Calculated properties

When the reaction [C4H7O]* + MoOCl4 → Cl* + [C4H7O]MoOCl3* at a full inhibitor layer of butanal (bound by butanal → C4H7O* + ½ H2; 4.0 per nm²) on clean (110) facet of W (10 Pa gas pressure, 1.48 nm² cell) is calculated with transition-state theory on r2SCAN+rVV10 (remark: not checked against measurements; from a constrained structure, not a true saddle; the adsorbed precursor is ionized, so this holds only at about one per cell; the top may be a constrained point on the way into the layer; with estimated vibrations), the Arrhenius activation energy of the reaction from the adsorbed state at 400 °C is 0.12 eV, the log10 of the pre-exponential factor for the reaction from the adsorbed state in s⁻¹ at 400 °C is 12.2, the log k (base 10, k in s⁻¹) for the surface reaction from the adsorbed state at 400 °C is 11.3 and the log10(forward TOF / s⁻¹) at 400 °C, without the back reaction is 4.1.